Computed values

Task: estimate the rev-vdW-DF2 result for AlB₃N₃As [No. 44] (lattice fixed to that of AlB₃N₃P).
Answer: conduction-band effective mass 0.55 mₑ